Calculated properties

crystal & symmetry & theory & result \\
\hline
NaPbBrF2 & P4mm & r2SCAN shifted to the HSE06 gap+SOC & refractive index at 589 nm (across c) 1.91; refractive index at 589 nm (along c) 1.77 \\
Cl6Ge2KNa & C2/c & r2SCAN+rVV10 shifted to the HSE06 gap & refractive index at 589 nm (at 26° from c) 1.80; refractive index at 589 nm (along b) 1.80; refractive index at 589 nm (at 55° from a) 1.83 \\
Ba2IInO3 & P4/nmm & r2SCAN+rVV10 shifted to the HSE06 gap & refractive index at 589 nm (across c) 2.09; refractive index at 589 nm (along c) 2.14 \\
Li7MoO6 & P1 & r2SCAN+U shifted to the HSE06 gap & refractive index at 589 nm (at 38° from b) 1.99; refractive index at 589 nm (at 31° from a) 2.05; refractive index at 589 nm (at 12° from c) 2.11 \\
Bi2S2Te & R-3m & r2SCAN shifted to the HSE06 gap+SOC & refractive index at 589 nm (across c) 5.16; refractive index at 589 nm (along c) 5.34 \\
O7Pb2Rb2Ti2 & P-3m1 & r2SCAN shifted to the HSE06 gap & refractive index at 589 nm (across c) 2.01; refractive index at 589 nm (along c) 1.91 \\
H12Ra3Rh2 & P-3m1 & r2SCAN shifted to the HSE06 gap & refractive index at 589 nm (across c) 2.06; refractive index at 589 nm (along c) 2.05 \\
AuNaS3U & Cmcm & r2SCAN shifted to the HSE06 gap & refractive index at 589 nm (along a) 2.50; refractive index at 589 nm (along b) 2.28; refractive index at 589 nm (along c) 2.77 \\
As2Pd3S8 & P-3m1 & r2SCAN+rVV10 shifted to the HSE06 gap & refractive index at 589 nm (across c) 2.97; refractive index at 589 nm (along c) 3.19 \\
C10H11BrN3O3Re & P-1 & r2SCAN+rVV10 shifted to the HSE06 gap & refractive index at 589 nm (at 19° from a) 1.85; refractive index at 589 nm (at 57° from b) 1.90; refractive index at 589 nm (at 32° from c) 1.99 \\
Cu2F8GdNa & I422 & r2SCAN shifted to the HSE06 gap & refractive index at 589 nm (across c) 1.50; refractive index at 589 nm (along c) 1.52 \\
Li2Na2O4Pd & C2/m & r2SCAN shifted to the HSE06 gap & refractive index at 589 nm (at 12° from c) 2.14; refractive index at 589 nm (at 14° from a) 2.34; refractive index at 589 nm (along b) 2.41 \\
Br3RbZn & Cmc21 & r2SCAN+rVV10 shifted to the HSE06 gap & refractive index at 589 nm (along a) 1.85; refractive index at 589 nm (along b) 1.79; refractive index at 589 nm (along c) 1.80 \\
Cl8Na2Pb3 & C2/m & r2SCAN+rVV10 shifted to the HSE06 gap & refractive index at 589 nm (along a) 1.95; refractive index at 589 nm (along b) 1.96; refractive index at 589 nm (perpendicular to the ab plane) 1.96 \\
MnPRb & P4/nmm & r2SCAN+rVV10 shifted to the HSE06 gap & refractive index at 589 nm (across c) 3.47; refractive index at 589 nm (along c) 2.89 \\
K2O22U7 & Pbam & r2SCAN shifted to the HSE06 gap & refractive index at 589 nm (along a) 2.05; refractive index at 589 nm (along b) 2.10; refractive index at 589 nm (along c) 2.06 \\